First-principles data

| crystal | space group | case | functional | remark | result |
|---|---|---|---|---|---|
| Rh2Te | P31m, #157 | neutral Te on the Rh site (Te(Rh)) (4-fold site), 27-atom cell | rev-vdW-DF2 | doubtful: a label or description may not fit the structure that was computed | D(E) averaged from about 0.4 eV below to about 0.4 eV above EF 0.522 states/eV per atom |
| MnPt3Cu(001) | Cmcm, #63 | 5.8 Å film | GGA-PBEsol | not the ground state | surface energy γ 2.30 J/m^2 |
| LaCuZnGa2(100) | I-4m2, #119 | 4.3 Å film | LDA | doubtful: it includes the strain energy of another functional's geometry | surface energy γ 1.43 J/m^2 |
| YZrP2 | R-3m, #166 | neutral P interstitial (P(i)), 28-atom cell, from the pure elements | MACE-MPA-0 (machine-learned potential) | - | energy of formation 3.33 eV |
| ThNiAl(10-10) | P-62m, #189 | 6.0 Å film | HISS+SOC | - | WF 3.00 eV |
| Mg2CdSe3 | Cc, #9 | P substituting for Se (P(Se)) (site 2 of 3), 1 in 18 | r²SCAN | - | cell spin magnetic moment 1 μ_B; highest spin moment of any atom 0.453 μ_B |
| VSn4Se10 | C2/m, #12 | - | WC | - | D(E) averaged from about 0.4 eV below to about 0.4 eV above EF 0.449 states/eV per atom; spin polarization near the Fermi level 36.33 %; highest spin moment of any atom 1.261 μ_B |
| NaO(010) | Immm, #71 | 12.1 Å film | rev-vdW-DF2 | doubtful: it includes the strain energy of another functional's geometry | surface energy γ 0.59 J/m^2 |
| Pd2CuAl3 | P-3m1, #164 | neutral Al monovacancy (V(Al)) (14-fold site), 36-atom cell, from the pure elements | N12 | doubtful: it includes the strain energy of another functional's geometry | energy of formation 1.64 eV |
| CrI3 | P-31m | neutral I vacancy, 24-atom cell | r2SCAN+D3(BJ) | - | cell spin magnetic moment 19 μ_B; highest spin moment of any atom 3.496 μ_B |
| ScTi2N2(010) | Immm, #71 | 4.1 Å film | HSE | - | WF 2.76 eV |
| Ca2PtPd3Al4 | P-4m2, #115 | neutral C at an interstitial site (C(i)), 30-atom cell, from the pure elements | MACE-MPA-0 (machine-learned potential) | - | energy of formation 2.30 eV |
| PdAl | - | (110) film, about 10 Å thick, with Zn for the outermost Al | HSE | - | D(E) averaged from about 0.2 eV below to about 0.2 eV above EF 0.241 states/eV per atom |
| BaSrSi | Pnma, #62 | neutral Sr on the Ba site (Sr(Ba)), 24-atom cell, from the pure elements | r²SCAN | - | energy of formation 0.08 eV |
| YZr2Zn9 | R-3m, #166 | - | GGA-PBEsol | - | bulk modulus B0 105 GPa |
| RuCoCuAl | F-43m | - | GGA-PBEsol | - | C12 183.1 GPa; C44 144.2 GPa; highest spin moment of any atom 1.019 μ_B; ν (Hill average) 0.332 |